{"formula": "monoclinic KRbSn2S2O", "sg": "C2/m", "xc": "SCAN", "remark": "doubtful: it includes the strain energy of another functional's geometry", "formation energy referenced to the R-3m phases of KRbSn2O3 and KRbSn2S3 [meV per atom]": -2.789}